First-principles data

K3Ag3Sb2 (#217) by DFT-r2SCAN → magnetic moment 0.00 μB/atom
Ca2PdBe3 (#194) by DFT-r2SCAN → magnetic moment 0.00 μB/atom